Computed values

Q: What does r2SCAN give for the (100) facet of antiperovskite InNNi₃?
A: The adsorption energy of whole H2 in r2SCAN is -0.33 eV.

Q: What does derived from HSE06, and from the study of self-trapping (r²SCAN, with the carrier's self-interaction removed), with any spin-orbit correction give for LaHfSbO6 [P312]?
A: The calculated band gap, with any spin-orbit shift, less the depth of the self-trapped hole's level is 3.10 eV.

Q: What does r2SCAN give for BaO₃Zn₂ [Immm]?
A: The calculated band gap is 2.11 eV.

Task: estimate the r²SCAN+rVV10 result for the (103) facet of Ga₂LaMg₅ [Immm].
Answer: surface energy 0.98 J/m2